DFT results

When an N dangling bond (backed by two Ga and one Al) near the interface of Al2O3 on Al0.25Ga0.75N(0001) (1.1 Å into the Al0.25Ga0.75N from interface 2, the N face, (000-1), of Al0.25Ga0.75N against Al2O3, total charge 0, reaction: N• + H2 → N-H + H) is calculated with r²SCAN (remark: one path at one site in one model; the start was held apart, and is no minimum; a doubtful saddle; no saddle lies above both ends; only H's modes are counted; not checked against measurements), the zero-point energy contribution to the forward reaction barrier for hydrogen (¹H) is 0.000 eV, the ZPE(TS) − ZPE(initial state), D isotope is 0.000 eV, the ZPE correction to the reverse activation energy (H) is -0.017 eV, the ΔZPE‡_rev (D) is -0.012 eV, the zero-point vibrational energy (ZPVE) correction to the energy of reaction, with H is 0.017 eV and the difference in zero-point energy between products and reactants, with deuterium is 0.012 eV.
We ran r²SCAN on Si dangling bond back-bonded to two Si and one O near the HfO2/Si(001) interface (0.6 Å into the Si from interface 2, the lower (001) face of Si against HfO2, total charge +1, reaction: Si-H + H in a bond of the channel → bare Si + H2) (remark: one path at one site in one model; only H's modes are counted; the same calculation in HSE06 missed its lab check) and found that its zero-point energy contribution to the forward reaction barrier for hydrogen (¹H) is -0.086 eV, its ZPE(TS) − ZPE(initial state), D isotope is -0.061 eV, its ZPE correction to the reverse activation energy (H) is -0.026 eV, its ΔZPE‡_rev (D) is -0.018 eV, its zero-point vibrational energy (ZPVE) correction to the energy of reaction, with H is -0.060 eV and its difference in zero-point energy between products and reactants, with deuterium is -0.042 eV.
We ran r²SCAN on an interfacial Si dangling bond (C₃ back-bonds) at nitrided SiO2 on polar 4H-SiC (0.7 Å into the 4H-SiC from interface 1, the Si face, (0001), of 4H-SiC against nitrided SiO2, total charge 0, reaction: Si-H + H2O → Si-OH + H2) (remark: one path at one site in one model; only H's modes are counted, with one too many at the saddle; not checked against measurements) and found that its zero-point energy contribution to the forward reaction barrier for hydrogen (¹H) is -0.020 eV, its ZPE(TS) − ZPE(initial state), D isotope is -0.014 eV, its ZPE correction to the reverse activation energy (H) is 0.211 eV, its ΔZPE‡_rev (D) is 0.149 eV, its zero-point vibrational energy (ZPVE) correction to the energy of reaction, with H is -0.230 eV and its difference in zero-point energy between products and reactants, with deuterium is -0.163 eV.
When a Si dangling bond (backed by three Si, a centre of the Pb family) near the interface of (001) silicon with a Si4O5N2 overlayer (0.9 Å into the Si from interface 1, total charge 0, reaction: Si-H + H′2 → Si-H′ + HH′) is calculated with r²SCAN (remark: one path at one site in one model; only H's modes are counted; the same calculation in HSE06 missed its lab check), the zero-point energy contribution to the forward reaction barrier for hydrogen (¹H) is -0.119 eV, the ZPE(TS) − ZPE(initial state), D isotope is -0.084 eV, the ZPE correction to the reverse activation energy (H) is -0.109 eV, the ΔZPE‡_rev (D) is -0.077 eV, the zero-point vibrational energy (ZPVE) correction to the energy of reaction, with H is -0.010 eV and the difference in zero-point energy between products and reactants, with deuterium is -0.007 eV.
When a Si dangling bond back-bonded to three Si atoms near the SiO2/Si(001) interface (0.7 Å into the Si from interface 2, total charge 0, reaction: Si• + H2 → Si-H + H) is calculated with r²SCAN (remark: one path at one site in one model; the released atom ends up bonded, not free; an end point may not be fully relaxed; more than one step, with one saddle converged; only H's modes are counted; the same calculation in HSE06 missed its lab check), the zero-point energy contribution to the forward reaction barrier for hydrogen (¹H) is -0.122 eV, the ZPE(TS) − ZPE(initial state), D isotope is -0.086 eV, the ZPE correction to the reverse activation energy (H) is -0.206 eV, the ΔZPE‡_rev (D) is -0.146 eV, the zero-point vibrational energy (ZPVE) correction to the energy of reaction, with H is 0.084 eV and the difference in zero-point energy between products and reactants, with deuterium is 0.059 eV.
When O-vacancy defect near the interface of an amorphous Al2O3 film on amorphous InGaZnO4 (2.5 Å into the amorphous InGaZnO4 from interface 2, total charge +1, reaction: H in the O vacancy → the vacancy + H on a nearby anion) is calculated with r²SCAN (remark: one path at one site in one model; an end point may not be fully relaxed; may include a change elsewhere in the stack; the end is hardly a minimum; more than one step, with one saddle converged; the products have a lower arrangement; only H's modes are counted, with one too many at the saddle; not checked against measurements), the zero-point energy contribution to the forward reaction barrier for hydrogen (¹H) is -0.018 eV, the ZPE(TS) − ZPE(initial state), D isotope is -0.013 eV, the ZPE correction to the reverse activation energy (H) is -0.103 eV, the ΔZPE‡_rev (D) is -0.073 eV, the zero-point vibrational energy (ZPVE) correction to the energy of reaction, with H is 0.085 eV and the difference in zero-point energy between products and reactants, with deuterium is 0.060 eV.
When an Al dangling bond (backed by three N) near the interface of Si3N4 on the polar faces of Al0.25Ga0.75N (0.7 Å into the Al0.25Ga0.75N from interface 1, the metal face, (0001), of Al0.25Ga0.75N against Si3N4, total charge 0, reaction: Al• + H2 → Al-H + H) is calculated with r²SCAN (remark: one path at one site in one model; the H2 is bound to the site; the released atom ends up bonded, not free; only H's modes are counted; not checked against measurements), the zero-point energy contribution to the forward reaction barrier for hydrogen (¹H) is -0.041 eV, the ZPE(TS) − ZPE(initial state), D isotope is -0.029 eV, the ZPE correction to the reverse activation energy (H) is -0.202 eV, the ΔZPE‡_rev (D) is -0.143 eV, the zero-point vibrational energy (ZPVE) correction to the energy of reaction, with H is 0.161 eV and the difference in zero-point energy between products and reactants, with deuterium is 0.114 eV.
When a regular O atom near the interface of amorphous HfO2 on amorphous InGa3Zn2O8 (5.8 Å into the amorphous HfO2 from interface 1, total charge +1, reaction: O-H → H on another O, sought towards the channel's middle) is calculated with r²SCAN (remark: one path at one site in one model; the reactants have a lower arrangement; only H's modes are counted; not checked against measurements), the zero-point energy contribution to the forward reaction barrier for hydrogen (¹H) is -0.145 eV, the ZPE(TS) − ZPE(initial state), D isotope is -0.103 eV, the ZPE correction to the reverse activation energy (H) is -0.137 eV, the ΔZPE‡_rev (D) is -0.097 eV, the zero-point vibrational energy (ZPVE) correction to the energy of reaction, with H is -0.008 eV and the difference in zero-point energy between products and reactants, with deuterium is -0.006 eV.
When an N vacancy near the interface of Si3N4 on polar GaN surfaces (0.8 Å into the GaN from interface 2, the N face, (000-1), of GaN against Si3N4, total charge +2, reaction: H in the N vacancy → the vacancy + H on a nearby anion) is calculated with r²SCAN (remark: one path at one site in one model; only H's modes are counted; not checked against measurements), the zero-point energy contribution to the forward reaction barrier for hydrogen (¹H) is -0.077 eV, the ZPE(TS) − ZPE(initial state), D isotope is -0.055 eV, the ZPE correction to the reverse activation energy (H) is -0.201 eV, the ΔZPE‡_rev (D) is -0.142 eV, the zero-point vibrational energy (ZPVE) correction to the energy of reaction, with H is 0.124 eV and the difference in zero-point energy between products and reactants, with deuterium is 0.088 eV.
When a regular Al-O bond near the interface of amorphous Al2O3 on β-Ga2O3(-201) (1.7 Å into the amorphous Al2O3 from interface 1, total charge 0, reaction: among the atoms of Al-O + H2, a step that breaks Al-O and forms Al-H) is calculated with r²SCAN (remark: one path at one site in one model; a more direct path may be much lower; an end point may not be fully relaxed; the path dips below its start; only H's modes are counted, with one too many at the saddle; not checked against measurements), the zero-point energy contribution to the forward reaction barrier for hydrogen (¹H) is -0.086 eV, the ZPE(TS) − ZPE(initial state), D isotope is -0.061 eV, the ZPE correction to the reverse activation energy (H) is -0.094 eV, the ΔZPE‡_rev (D) is -0.066 eV, the zero-point vibrational energy (ZPVE) correction to the energy of reaction, with H is 0.008 eV and the difference in zero-point energy between products and reactants, with deuterium is 0.006 eV.
We ran r²SCAN on O-vacancy defect near the interface of an amorphous HfO2 film on amorphous In3GaZn2O8 (1.2 Å into the amorphous HfO2 from interface 2, total charge +1, reaction: H in the O vacancy → the vacancy + H on a nearby anion) (remark: one path at one site in one model; the products have a lower arrangement; only H's modes are counted; not checked against measurements) and found that its zero-point energy contribution to the forward reaction barrier for hydrogen (¹H) is -0.069 eV, its ZPE(TS) − ZPE(initial state), D isotope is -0.049 eV, its ZPE correction to the reverse activation energy (H) is -0.148 eV, its ΔZPE‡_rev (D) is -0.105 eV, its zero-point vibrational energy (ZPVE) correction to the energy of reaction, with H is 0.080 eV and its difference in zero-point energy between products and reactants, with deuterium is 0.056 eV.
We ran r²SCAN on an O-vacancy defect near the Hf0.5Zr0.5O2(100) (orthorhombic)/Al2O3 (amorphous) interface (0.0 Å into the amorphous Al2O3 from interface 1, total charge 0, reaction: among the atoms of the O vacancy + H2, a step that breaks Al-H and Al-H and forms Zr-H and Hf-H) (remark: one path at one site in one model; a more direct path may be much lower; a higher saddle may be missing; more than one step, with one saddle converged; the products have a lower arrangement; only H's modes are counted, with one too many at the saddle; not checked against measurements) and found that its zero-point energy contribution to the forward reaction barrier for hydrogen (¹H) is -0.061 eV, its ZPE(TS) − ZPE(initial state), D isotope is -0.043 eV, its ZPE correction to the reverse activation energy (H) is -0.038 eV, its ΔZPE‡_rev (D) is -0.027 eV, its zero-point vibrational energy (ZPVE) correction to the energy of reaction, with H is -0.023 eV and its difference in zero-point energy between products and reactants, with deuterium is -0.017 eV.
We ran r²SCAN on host-network oxygen near the interface of a-InGaZn4O7 covered by a-HfO2 (0.6 Å into the amorphous InGaZn4O7 from interface 1, total charge +1, reaction: O-H → H on another O, sought towards the channel's middle) (remark: one path at one site in one model; only H's modes are counted; not checked against measurements) and found that its zero-point energy contribution to the forward reaction barrier for hydrogen (¹H) is -0.135 eV, its ZPE(TS) − ZPE(initial state), D isotope is -0.095 eV, its ZPE correction to the reverse activation energy (H) is -0.138 eV, its ΔZPE‡_rev (D) is -0.098 eV, its zero-point vibrational energy (ZPVE) correction to the energy of reaction, with H is 0.003 eV and its difference in zero-point energy between products and reactants, with deuterium is 0.002 eV.
We ran r²SCAN on Si dangling bond back-bonded to two Si and one O near the Al2O3/Si(001) interface (0.6 Å into the Si from interface 1, the upper (001) face of Si against Al2O3, total charge 0, reaction: Si• + H2 → Si-H + H) (remark: one path at one site in one model; the released atom ends up bonded, not free; may include a change elsewhere in the stack; only H's modes are counted; the same calculation in HSE06 missed its lab check) and found that its zero-point energy contribution to the forward reaction barrier for hydrogen (¹H) is -0.111 eV, its ZPE(TS) − ZPE(initial state), D isotope is -0.079 eV, its ZPE correction to the reverse activation energy (H) is -0.188 eV, its ΔZPE‡_rev (D) is -0.133 eV, its zero-point vibrational energy (ZPVE) correction to the energy of reaction, with H is 0.077 eV and its difference in zero-point energy between products and reactants, with deuterium is 0.054 eV.
When an O vacancy near the interface of SiO2 on Si0.75Ge0.25(001) strained to Si (5.7 Å into the amorphous SiO2 from interface 1, total charge 0, reaction: Si-Si + H2O → Si-OH + H-Si) is calculated with r²SCAN (remark: one path at one site in one model; only H's modes are counted, with one too many at the saddle; not checked against measurements), the zero-point energy contribution to the forward reaction barrier for hydrogen (¹H) is -0.062 eV, the ZPE(TS) − ZPE(initial state), D isotope is -0.044 eV, the ZPE correction to the reverse activation energy (H) is -0.003 eV, the ΔZPE‡_rev (D) is -0.002 eV, the zero-point vibrational energy (ZPVE) correction to the energy of reaction, with H is -0.059 eV and the difference in zero-point energy between products and reactants, with deuterium is -0.042 eV.
We ran r²SCAN on vacant O site near the boundary between Al2O3 and GaN(0001) (1.1 Å into the amorphous Al2O3 from interface 1, the Ga face, (0001), of GaN against Al2O3, total charge +1, reaction: H in the O vacancy → the vacancy + H on a nearby anion) (remark: one path at one site in one model; only H's modes are counted; not checked against measurements) and found that its zero-point energy contribution to the forward reaction barrier for hydrogen (¹H) is -0.050 eV, its ZPE(TS) − ZPE(initial state), D isotope is -0.035 eV, its ZPE correction to the reverse activation energy (H) is -0.189 eV, its ΔZPE‡_rev (D) is -0.133 eV, its zero-point vibrational energy (ZPVE) correction to the energy of reaction, with H is 0.139 eV and its difference in zero-point energy between products and reactants, with deuterium is 0.098 eV.